When an oxygen–oxygen defect pair (Oᵢ–Oᵢ) in C-type Y₂O₃ (charge +1, spin 1/2, about C1 symmetry, nucleus: O with 1 O at 1.32 Å and 2 Y at 2.30 to 2.32 Å, part of the defect and with the most spin) is calculated with r²SCAN on HSE06 geometries, the ¹⁷O quadrupole coupling constant is 14.4 MHz and the site spin magnetisation (Voronoi-cell integration) is 0.497 electrons.